First-principles data

| crystal | space group | case | theory | remark | result |
|---|---|---|---|---|---|
| MgSi23 | Pm-3n | interstitial B | r2SCAN | with one Si atom pushed out of its site | volume that one added B atom takes up -3.2 Å³ |
| cubic TaW | Fd-3m | B(i) center | r2SCAN | - | volume that one added B atom takes up 10.0 Å³; change of the cell's net moment with one B atom added 0.00 μB |
| triclinic AlGe | P-1 | B(i) center | r2SCAN | - | volume that one added B atom takes up 6.7 Å³; change of the cell's net moment with one B atom added 0.00 μB |
| ilmenite-type LiNbO3 | - | B(i) center | r2SCAN | - | volume that one added B atom takes up 3.0 Å³; change of the cell's net moment with one B atom added 1 μB |
| monoclinic La18Ni12O41 | Cm | B(i) center | r²SCAN+U | - | volume that one added B atom takes up 27.0 Å³; change of the cell's net moment with one B atom added 0.05 μB |
| MoZn7 | Fm-3m | interstitial B | r2SCAN | - | volume that one added B atom takes up 11.2 Å³; change of the cell's net moment with one B atom added 0.00 μB |
| triclinic Fe4Ge8HoO28Y3 | P1 | B(i) center | r²SCAN+U | 4f moments left out | volume that one added B atom takes up 27.1 Å³; change of the cell's net moment with one B atom added 1 μB |
| MgCu5 | R32 | interstitial B | r2SCAN | - | volume that one added B atom takes up 10.4 Å³; change of the cell's net moment with one B atom added 0.00 μB |
| Pt3Ge4 | R-3m | interstitial B | r2SCAN | - | volume that one added B atom takes up 13.9 Å³; change of the cell's net moment with one B atom added 0.00 μB |
| AlB2-type ZrB2 | P6/mmm | interstitial B | r2SCAN | - | volume that one added B atom takes up 12.9 Å³; change of the cell's net moment with one B atom added 0.00 μB |
| pyrochlore Lu2O7Ru2 | - | B(i) center | r2SCAN | - | volume that one added B atom takes up 8.7 Å³; change of the cell's net moment with one B atom added 0.93 μB |
| Ir3Si2 | P-3m1 | interstitial B | r2SCAN | - | volume that one added B atom takes up 3.8 Å³; change of the cell's net moment with one B atom added 0.00 μB |
| β-CdP2 | P43212 | interstitial B | r2SCAN | - | volume that one added B atom takes up 15.3 Å³; change of the cell's net moment with one B atom added 1 μB |
| monoclinic Ba2P3Zn2 | C2/m | B(i) center | r²SCAN+rVV10 | - | volume that one added B atom takes up 20.2 Å³; change of the cell's net moment with one B atom added 0.00 μB |
| rhombohedral Cd4O5Zn | R3m | B(i) center | r2SCAN | - | volume that one added B atom takes up 9.5 Å³; change of the cell's net moment with one B atom added 0.00 μB |
| B1 CdS | - | B(i) center | r2SCAN | - | volume that one added B atom takes up 18.2 Å³; change of the cell's net moment with one B atom added 0.00 μB |
| cubic Bi6O19Sr4 | I23 | B(i) center | r2SCAN | - | volume that one added B atom takes up 14.8 Å³; change of the cell's net moment with one B atom added 0.00 μB |
| monoclinic NiRuS4 | P2_1/c | B(i) center | r2SCAN | - | volume that one added B atom takes up 9.7 Å³; change of the cell's net moment with one B atom added 1 μB |
| tetragonal Mn4Si7 | P-4c2 | B(i) center | PBEsol | - | volume that one added B atom takes up 5.9 Å³; change of the cell's net moment with one B atom added 1.75 μB |
| monoclinic Ir2SiY2 | C2/c | B(i) center | r2SCAN | - | volume that one added B atom takes up 23.4 Å³; change of the cell's net moment with one B atom added 0.00 μB |
| rhombohedral Se3TeZn4 | R3m | B(i) center | r²SCAN+rVV10 | - | volume that one added B atom takes up 18.2 Å³; change of the cell's net moment with one B atom added 1 μB |
| monoclinic AgSb3Sn2 | Cc | B(i) center | r²SCAN+rVV10 | - | volume that one added B atom takes up -12.4 Å³; change of the cell's net moment with one B atom added 0.00 μB |
| cubic Cu3OZr3 | Fd-3m | B(i) center | r2SCAN | - | volume that one added B atom takes up 9.6 Å³; change of the cell's net moment with one B atom added 0.00 μB |
| tetragonal Ge3Ru2 | P-4c2 | B(i) center | r2SCAN | - | volume that one added B atom takes up 2.6 Å³; change of the cell's net moment with one B atom added 0.00 μB |